Compound  Space group  Theory  Result
AgVCl5  C2/c  HSE06  calculated band gap E_g 1.63 eV
MnTeI  Pmmn  r²SCAN+rVV10  bare plasma frequency ω_pl 2.86 eV; rms electron group velocity at E_F 4.29 ×10⁵ m/s; electrical resistivity times electron MFP 28.3 ×10⁻¹⁶ Ω m²; minimum plasma energy ħω_p 2.45 eV; maximum plasma frequency 3.42 eV; ρλ product along the best axis 23.5 ×10⁻¹⁶ Ω m²
Ga2Ni6B  Fm-3m, #225  r2SCAN  bare plasma frequency ω_pl 3.62 eV; rms electron group velocity at E_F 3.07 ×10⁵ m/s; electrical resistivity times electron MFP 13.3 ×10⁻¹⁶ Ω m²
LiReBr6  C2/m  r²SCAN+rVV10  electronic density of states N(E_F) with SO coupling 0.32 per eV per atom
CdTh(AsO4)2  I-4m2  r2SCAN  heat of formation -2.13 eV atom⁻¹
Y2SiCl2  P-3m1, #164  r²SCAN+rVV10  average QTAIM atomic volume of Y 15.8 Å^3; average QTAIM atomic volume of Si 33.4 Å^3; average QTAIM atomic volume of Cl 32.3 Å^3
Bi2In3Mg  I4_1/amd, #141  r²SCAN+rVV10  ρ × λ (worst axis) 28.3 ×10⁻¹⁶ Ω m²
VCu2NaSe4  P-42m, #111  r²SCAN+rVV10 shifted to the HSE06 gap  long-wavelength limit of the optical refractive index n_∞ 2.45; electronic part of the relative permittivity (ε_el) 6.00; refractive index at 589 nm 2.91; Δn (long-wavelength limit) 0.308; birefringence value (Δn) at λ = 589 nm 0.543; absorption threshold for vertical transitions at α = 1 μm⁻¹ 2.25 eV
PtPd6Ba2Sb  C2/m, #12  r2SCAN  ⟨q_Bader⟩(Ba) 1.35 e; ⟨q_Bader⟩(Pd) -0.38 e; ⟨q_Bader⟩(Pt) -0.70 e; ⟨q_Bader⟩(Sb) 0.31 e
SnSr6Ge2  Immm, #71  r2SCAN  shortest Ge–Ge distance 2.64 Å; Sr–Ge nearest-neighbor distance 3.15 Å; Sr–Sn nearest-neighbor distance 3.50 Å
AuCu2Tl2Br6  P-1, #2  r²SCAN+rVV10  electron effective mass m_e* (5° off the b-axis) 1.2 mₑ; effective electron mass at 23° to the [101] direction 9.5 mₑ; effective electron mass at 16° to the [10−1] direction 16 mₑ
Mo2EuNaO8  I-4, #82  r2SCAN  elastic constant C16 15.4 GPa